Computed values

1. a random hcp Ru0.667Ir0.333 alloy: r²SCAN average Bader charge of Ru 0.14 e, average Bader charge of Ir -0.28 e